{"compound": "amorphous ternary oxide containing indium and zinc in a mole ratio of 2 to 1", "system": "In atom (bonded to 5 O; 3.90 Å from the defect) at interstitial H (charge +1; as a hydroxyl; nearest metals In at 2.6 Å, In at 2.6 Å, In at 2.7 Å, Zn at 2.8 Å and Zn at 2.9 Å)", "method": "r2SCAN meta-GGA", "remark": "such values missed their lab check, which had only other elements; a learned potential made the glass; the sign means little, as η is near 1", "¹¹⁵In C_Q [MHz]": 166, "quadrupole asymmetry parameter η": 0.92}
{"compound": "amorphous ternary oxide containing indium and gallium in a mole ratio of 1 to 2", "system": "In atom (neighbours O at 2.04, 2.07, 2.14, 2.18 and 2.38 Å; nearest metal Ga at 2.91 Å; 3.25 Å from the defect) at an O vacancy (charge +2; the missing O was bonded to 1 In and 2 Ga; nearest metals Ga at 2.1 Å, Ga at 2.4 Å, Ga at 2.8 Å, In at 3.2 Å and Ga at 3.4 Å)", "method": "HSE06 on r2SCAN geometries", "remark": "such values missed their lab check, which had only other elements; a learned potential made the glass; includes a lasting rearrangement of the glass", "¹¹⁵In C_Q [MHz]": 450, "quadrupole asymmetry parameter η": 0.63}
{"compound": "In2O3 with an amorphous structure", "system": "In atom (bonded to 5 O at 2.07 to 2.38 Å), sample 5, generated by quenching, no defect introduced", "method": "r2SCAN meta-GGA", "remark": "such values missed their lab check, which had only other elements; a learned potential made the glass", "¹¹⁵In C_Q [MHz]": 286, "quadrupole asymmetry parameter η": 0.80}
{"compound": "non-crystalline In–Ga–Zn oxide with [In]:[Ga]:[Zn] = 10:1:1", "system": "In atom (bonded to 6 O; 2.60 Å from the defect) at an O vacancy holding two H (charge +2; as one H on metal and a hydroxyl; the missing O was bonded to 2 In and 1 Ga; nearest metals Ga at 1.8 Å, In at 2.0 Å, In at 2.3 Å, In at 3.2 Å and In at 3.5 Å)", "method": "HSE06 on r2SCAN geometries", "remark": "such values missed their lab check, which had only other elements; a learned potential made the glass", "¹¹⁵In C_Q [MHz]": -120}